First-principles data

β-Ti3Au
functional: PBEsol
density of states within about 0.4 eV of the Fermi energy: 1.077 states/eV per atom

Ti2ZnSb3 (P-4m2, No. 115), Au_Zn, 1 in 4
functional: r²SCAN
density of states within about 0.4 eV of the Fermi energy: 0.624 states/eV per atom

Sr5As3H (P63/mcm, No. 193), S_As, 1 in 12
functional: vdW-DF3-opt1
remark: doubtful: it includes the strain energy of another functional's geometry
substitution energy E_sub: -0.68 eV

In5GaP2Sb4 (Pmm2, No. 25), neutral V_In (site 5 of 5), 24-atom cell
functional: r2SCAN+D3(BJ)
calculated gap between the highest occupied and lowest unoccupied levels: 0.000 eV